optB88-vdW gives a free-standing 2D crystal of lead bromide (PbBr2) (2L, θ = 0°, Br aligned over a deeper Br atom) an electron affinity (EA) of 4.5 eV. HSE06 hybrid DFT predicts that a sheet of InS (two layers, turned 180°, S over a hollow) has a calculated electronic band gap of 2.2 eV. MACE-MPA-0 (machine-learned potential) predicts that monoclinic ordered Hf0.25Zr0.25Ti0.5N in P2/m, no. 10 (m/n superlattice, m = 2, n = 2) has an atomic volume of 11 Å³ per atom. In the lab, InSb (F-43m) shows a bulk modulus of 46.9 GPa (298 K, from single-crystal elastic constants). optB86b-vdW predicts that indium antimonide (InSb) has a bulk modulus of 40 GPa.